Formula & Symmetry & System & Method & Remark & Result \\
\hline
1T-PtSe2 & P-3m1 & Na substituting for Pt, 1 in 18 & r2SCAN+SOC & - & electronic density of states near the Fermi level (within about 0.4 eV) 0.215 states/eV per atom \\
Mn3AuN & Pm-3m & As substituting for N, 1 in 8 & mTASK & not the ground state & electronic density of states near the Fermi level (within about 0.4 eV) 0.318 states/eV per atom; spin polarization near the Fermi level -19.78 %; total spin magnetic moment of the cell 92.95 Bohr magnetons; maximum site-projected spin moment 4.028 Bohr magnetons \\
ZrTiPd2 & P4/mmm & - & optB88-vdW & - & electronic density of states near the Fermi level (within about 0.4 eV) 1.121 states/eV per atom \\
cubic Ni$_4$PtMo & F$\bar{4}$3m & neutral molybdenum-on-nickel antisite, 24-atom cell & r2SCAN+rVV10 & - & electronic density of states near the Fermi level (within about 0.4 eV) 0.911 states/eV per atom \\
monoclinic RhCuLi$_2$O$_4$ & P2/m & neutral vacancy on the rhodium sublattice, 32-atom cell & r2SCAN+D3(BJ) & doubtful: the cells may be in different spin or electronic states, so their differences needn't come from the stated change & electronic density of states near the Fermi level (within about 0.4 eV) 0.255 states/eV per atom; spin polarization near the Fermi level -64.29 % \\
tetragonal Nb$_2$Hf$_2$CN$_3$ & P4/mmm & molybdenum replacing hafnium (next to 6 N), 1 in 8 & hybrid DFT (HSE06) & - & electronic density of states near the Fermi level (within about 0.4 eV) 0.279 states/eV per atom \\
rhombohedral BiSbAs$_2$ & R3m & tellurium replacing arsenic (next to 3 Sb), 1 in 14 & DFT (LDA) & - & electronic density of states near the Fermi level (within about 0.4 eV) 0.281 states/eV per atom \\
monoclinic PtSn$_3$S$_5$Te$_3$ & Cm & neutral interstitial oxygen atom, 24-atom cell & HSE12 & - & electronic density of states near the Fermi level (within about 0.4 eV) 0.071 states/eV per atom \\
trigonal Zr$_3$Hf$_2$N$_4$ & P$\bar{3}$m1 & neutral vacancy on the zirconium sublattice (3-fold site), 36-atom cell & hybrid DFT (HSE06) & - & electronic density of states near the Fermi level (within about 0.4 eV) 0.334 states/eV per atom \\
tetragonal VTi$_2$CN$_2$ & I4/mmm & molybdenum replacing vanadium, 1 in 5 & DFT-PBEsol & - & electronic density of states near the Fermi level (within about 0.4 eV) 0.426 states/eV per atom \\
CaPtAs & P-6m2 & - & DFT-PBEsol & doubtful & electronic density of states near the Fermi level (within about 0.4 eV) 0.430 states/eV per atom \\
orthorhombic IrTa & Pmma & niobium replacing iridium (site 1 of 2), 1 in 12 & DFT-PBEsol & - & electronic density of states near the Fermi level (within about 0.4 eV) 0.781 states/eV per atom \\
tetragonal Al$_2$Ag$_2$Ba & P4/nmm & neutral vacancy on the silver sublattice (4-fold site), 30-atom cell & vdW-DF-C09 & - & electronic density of states near the Fermi level (within about 0.4 eV) 0.569 states/eV per atom \\
tetragonal Al$_3$Pt$_2$Ru$_2$Ti & P4mm & - & HSEsol & - & electronic density of states near the Fermi level (within about 0.4 eV) 0.201 states/eV per atom \\
L12 Rh$_3$Nb & - & copper replacing rhodium, 4.17% Cu & DFT (r2SCAN) & - & electronic density of states near the Fermi level (within about 0.4 eV) 0.616 states/eV per atom \\
monoclinic Zn$_{12}$Lu & C2/m & indium replacing zinc (10-fold site), 1 in 24 & r2SCAN+D3(BJ)-ATM & - & electronic density of states near the Fermi level (within about 0.4 eV) 0.197 states/eV per atom \\
tetragonal Zn$_3$AuSr & I4mm & neutral vacancy on the strontium sublattice, 25-atom cell & r2SCAN+SOC & - & electronic density of states near the Fermi level (within about 0.4 eV) 0.440 states/eV per atom \\
triclinic Zn$_6$Ag$_5$Au & P$\bar{1}$ & neutral vacancy on the silver sublattice (site 1 of 3), 24-atom cell & DFT (r2SCAN) & doubtful: the k-mesh, or the interpolation on it, may be too coarse & electronic density of states near the Fermi level (within about 0.4 eV) 0.254 states/eV per atom \\
tetragonal Au$_2$Zr & I4/mmm & - & DFT (r2SCAN) & - & electronic density of states near the Fermi level (within about 0.4 eV) 0.492 states/eV per atom \\
Zr4O & Pm-3m & neutral Zr vacancy (12-fold site), 40-atom cell & SCAN+rVV10 & - & electronic density of states near the Fermi level (within about 0.4 eV) 0.805 states/eV per atom \\
rhombohedral InAgSe$_2$ & R$\bar{3}$m & lead replacing indium, 1 in 7 & sX-LDA & - & electronic density of states near the Fermi level (within about 0.4 eV) 0.373 states/eV per atom \\
Ta2Nb4As3P3 & Cm & Ge substituting for P (next to 5 Nb and 1 Ta), 1 in 9 & DFT (r2SCAN) & - & electronic density of states near the Fermi level (within about 0.4 eV) 0.269 states/eV per atom \\
tetragonal GaCo$_2$Y$_2$ & P4/mbm & - & DFT-PBEsol & - & electronic density of states near the Fermi level (within about 0.4 eV) 0.930 states/eV per atom; spin polarization near the Fermi level -12.49 %; isotropic shear modulus μ (Hill approximation) 39.80 GPa; aggregate Young's modulus Y (VRH) 104.9 GPa; elastic stiffness c11 136.9 GPa; elastic stiffness c12 65.39 GPa \\
hexagonal SnCu$_3$ & P6$_3$/mmc & rhenium replacing copper, 1 in 18 & r2SCAN+SOC & - & electronic density of states near the Fermi level (within about 0.4 eV) 0.336 states/eV per atom \\
tetragonal BiInMg$_2$ & P4/mmm & lead replacing bismuth, 1 in 8 & hybrid DFT (HSE06) & - & electronic density of states near the Fermi level (within about 0.4 eV) 0.336 states/eV per atom \\
cubic FeMnSi$_2$ & Fm$\bar{3}$m & - & r2SCAN+rVV10 & - & electronic density of states near the Fermi level (within about 0.4 eV) 0.708 states/eV per atom \\
LaRhAl5 & P4/mmm & Hg substituting for Al (3-fold site), 1 in 20 & r2SCAN+SOC & - & electronic density of states near the Fermi level (within about 0.4 eV) 0.282 states/eV per atom \\
orthorhombic Rh$_3$IrV$_6$ & Amm2 & - & DFT-PBEsol & - & electronic density of states near the Fermi level (within about 0.4 eV) 1.024 states/eV per atom; ΔE$_{mix}$ vs. I4/mmm V$_3$Rh$_2$ and I4/mmm V$_3$Ir$_2$ -2.457 meV/atom \\
tetragonal SnIrSr$_5$N$_2$ & P4/mmm & - & DFT (r2SCAN) & not the ground state; doubtful & electronic density of states near the Fermi level (within about 0.4 eV) 0.283 states/eV per atom \\
orthorhombic ordered AgTe$_{0.5}$S$_{0.5}$ & Cmc2$_1$ & neutral vacancy on the silver sublattice (next to 2 S), 32-atom cell & DFT-PBEsol & - & electronic density of states near the Fermi level (within about 0.4 eV) 0.168 states/eV per atom \\
monoclinic MoTaS$_3$Te & P2/m & tungsten replacing molybdenum, 1 in 4 & rMS-RPBEl & - & electronic density of states near the Fermi level (within about 0.4 eV) 0.450 states/eV per atom \\
tetragonal In$_2$La$_4$O & I4/mmm & - & DFT-PBEsol & - & electronic density of states near the Fermi level (within about 0.4 eV) 0.965 states/eV per atom; isotropic shear modulus μ (Hill approximation) 17.60 GPa; aggregate Young's modulus Y (VRH) 47.85 GPa; elastic stiffness c11 108.9 GPa; elastic stiffness c12 38.45 GPa; elastic stiffness c13 40.67 GPa \\